compound, symmetry, method, energy separation ΔE to the next valence band [eV]
C₆H₁₅ClN₂O, "P2₁, monoclinic", r2SCAN+rVV10, 0.04
CsAuP, Cmce, r2SCAN+rVV10, 0.00